[TM] Mg2Y2HgAu3 in I4mm: density of states N(E) averaged over approximately EF ± 0.2 eV = 0.546 states/eV per atom
[HSE06+D3(BJ)] 1T-VTe2: density of states N(E) averaged over approximately EF ± 0.2 eV = 0.385 states/eV per atom, spin polarisation in the vicinity of the Fermi level = 44.27 %, largest atomic spin magnetic moment = 1.832 μ_B
[rVV10] ZrTiSe4 in P2/m, -1% uniaxial strain along [010]: density of states N(E) averaged over approximately EF ± 0.2 eV = 0.216 states/eV per atom, strain energy = 0.720 meV/atom, uniaxial stress (+ tensile, − compressive) = -0.948 GPa
[hybrid DFT (HSE06)] Zr4Mo in C2/m, on the lattice of Ta4Mo: density of states N(E) averaged over approximately EF ± 0.2 eV = 0.915 states/eV per atom
[hybrid DFT (HSE06)] TaNbSb2 in Pmm2: density of states N(E) averaged over approximately EF ± 0.2 eV = 0.167 states/eV per atom
[r2SCAN+D3(BJ)] 2H-NbSe2, sheared by +4.5% between the [1-100] and [0001] axes: density of states N(E) averaged over approximately EF ± 0.2 eV = 0.925 states/eV per atom, strain energy = 0.941 meV/atom, shear component of the stress tensor = 0.251 GPa
[DFT (r2SCAN)] FeGaSi in F-43m (remark: doubtful: a missing or small moment may come from starting with too little spin, or none): density of states N(E) averaged over approximately EF ± 0.2 eV = 0.777 states/eV per atom, average Fermi velocity = 4.450 10⁵ m/s
[DFT (r2SCAN)] Co2Al2Si in P-3m1: density of states N(E) averaged over approximately EF ± 0.2 eV = 0.589 states/eV per atom, direction-averaged Drude plasma frequency = 5.016 eV, bare in-plane plasma frequency ωp,ab = 5.411 eV, ωp ∥ c = 4.115 eV, ρ0λ averaged over transport directions = 9.845 10⁻¹⁶ Ω m², resistivity–mean free path product in the basal plane = 8.518 10⁻¹⁶ Ω m²
[DFT (r2SCAN)] Ti2RhSi2 in P4/mbm: density of states N(E) averaged over approximately EF ± 0.2 eV = 0.495 states/eV per atom
[DFT-LDA] Nb2MnRu in Fm-3m (remark: doubtful): density of states N(E) averaged over approximately EF ± 0.2 eV = 0.982 states/eV per atom
[DFT (PBEsol)] CSi5 in P3m1: density of states N(E) averaged over approximately EF ± 0.2 eV = 0.137 states/eV per atom, polycrystalline shear modulus in the Voigt-Reuss-Hill approximation = 57.21 GPa, Young's modulus (Voigt–Reuss–Hill average) = 144.6 GPa, elastic constant C11 = 158.4 GPa, elastic constant C12 = 51.48 GPa, elastic constant C13 = 65.88 GPa
[DFT (r2SCAN)] ScPdNiGa in F-43m, lattice fixed to that of TiPdNiGa: density of states N(E) averaged over approximately EF ± 0.2 eV = 0.499 states/eV per atom, average Fermi velocity = 5.688 10⁵ m/s, largest atomic spin magnetic moment = 0.000 μ_B
[TM] ScSnTe in P4/nmm: density of states N(E) averaged over approximately EF ± 0.2 eV = 0.488 states/eV per atom
[DFT-LDA] W2MoSi in P4_2/mmc: density of states N(E) averaged over approximately EF ± 0.2 eV = 0.453 states/eV per atom
[DFT (r2SCAN)] HfZrMoAu in P4mm, lattice fixed to that of HfZrMoRh: density of states N(E) averaged over approximately EF ± 0.2 eV = 0.704 states/eV per atom, average Fermi velocity = 4.502 10⁵ m/s, direction-averaged Drude plasma frequency = 5.098 eV, bare in-plane plasma frequency ωp,ab = 4.936 eV, ωp ∥ c = 5.408 eV, ρ0λ averaged over transport directions = 10.16 10⁻¹⁶ Ω m²
[PBEsol+SOC] Sc2Ni3Pt in R-3m: density of states N(E) averaged over approximately EF ± 0.2 eV = 0.762 states/eV per atom
[PBEsol+SOC] MnCu8 in I4/mmm (remark: not the ground state): density of states N(E) averaged over approximately EF ± 0.2 eV = 0.447 states/eV per atom, largest atomic spin magnetic moment = 3.589 μ_B, maximum absolute local orbital moment = 0.006 μ_B
[rVV10] TiNbSe4 in P-3m1: density of states N(E) averaged over approximately EF ± 0.2 eV = 0.538 states/eV per atom, polycrystalline shear modulus in the Voigt-Reuss-Hill approximation = 24.76 GPa, Young's modulus (Voigt–Reuss–Hill average) = 61.82 GPa, elastic constant C11 = 112.8 GPa, elastic constant C12 = 27.92 GPa, elastic constant C13 = 17.14 GPa
[DFT (r2SCAN)] MnInAl in P4_2/mmc (remark: not the ground state): density of states N(E) averaged over approximately EF ± 0.2 eV = 0.466 states/eV per atom, spin polarisation in the vicinity of the Fermi level = -15.65 %, largest atomic spin magnetic moment = 3.299 μ_B
[LDA (VWN)] YPt3P in P4mm, -3% biaxial strain in the (001) plane, other dimensions held: density of states N(E) averaged over approximately EF ± 0.2 eV = 0.391 states/eV per atom
[MS2] BaPtGa in P6_3/mmc, lattice fixed to that of SrPtGa: density of states N(E) averaged over approximately EF ± 0.2 eV = 0.594 states/eV per atom
[hybrid DFT (HSE06)] MnGa2Al6 in P-62m: density of states N(E) averaged over approximately EF ± 0.2 eV = 0.260 states/eV per atom
[hybrid DFT (HSE06)] Co4HfNbSi4 in Cmmm, +1.6% [100] uniaxial strain: density of states N(E) averaged over approximately EF ± 0.2 eV = 0.305 states/eV per atom, strain energy = 3.746 meV/atom, uniaxial stress (+ tensile, − compressive) = 5.755 GPa
[hybrid DFT (HSE06)] HfNi2P2 in P-3m1 (remark: doubtful: the average over energy may be far from the value at the Fermi level itself, and can even change the other way): density of states N(E) averaged over approximately EF ± 0.2 eV = 0.380 states/eV per atom
[hybrid DFT (HSE06)] MgCuAl in Cmcm: density of states N(E) averaged over approximately EF ± 0.2 eV = 0.254 states/eV per atom
[DFT (r2SCAN)] YTiO in P4/nmm: density of states N(E) averaged over approximately EF ± 0.2 eV = 0.878 states/eV per atom
[hybrid DFT (HSE06)] Ta3Co2Cu in P-3m1: density of states N(E) averaged over approximately EF ± 0.2 eV = 0.530 states/eV per atom
[DFT (r2SCAN)] Ir2ZnGa in P4/mmm: density of states N(E) averaged over approximately EF ± 0.2 eV = 0.199 states/eV per atom, average Fermi velocity = 10.80 10⁵ m/s, direction-averaged Drude plasma frequency = 6.875 eV, bare in-plane plasma frequency ωp,ab = 6.958 eV, ωp ∥ c = 6.705 eV, ρ0λ averaged over transport directions = 11.16 10⁻¹⁶ Ω m²
[DFT (r2SCAN)] SrLaRu in Cmcm: density of states N(E) averaged over approximately EF ± 0.2 eV = 1.254 states/eV per atom
[DFT-LDA] Hf2RuRh in Fm-3m: density of states N(E) averaged over approximately EF ± 0.2 eV = 0.796 states/eV per atom, average Fermi velocity = 4.055 10⁵ m/s
[DFT-LDA] TiNbVBi in I4/mmm, +1% biaxial strain in the (100) plane: density of states N(E) averaged over approximately EF ± 0.2 eV = 0.809 states/eV per atom
[DFT-LDA] Co2Sn3Pb in Fmm2, at 8 GPa: density of states N(E) averaged over approximately EF ± 0.2 eV = 0.465 states/eV per atom